First-principles data

formula & symmetry & functional & result \\
\hline
SrVNiAs$_{2}$ & I-4m2 & MACE-MPA-0 (machine-learned potential) & shear modulus (Hill average) 27.64 GPa; Young's modulus (Hill average) 71.83 GPa; elastic constant C11 106.6 GPa; elastic constant C12 40.10 GPa; elastic constant C13 43.79 GPa; elastic constant C33 75.46 GPa \\
FeCo4Pd & P6/mmm & EAM (force field) & bulk modulus 174 GPa \\
NaInGeS$_{4}$ & I-4 & r²SCAN & volume 26.6 Å³ per atom \\
LiZrPdIn & P-43m & AM05 & density of states within about 0.4 eV of the Fermi level 0.323 states/eV per atom \\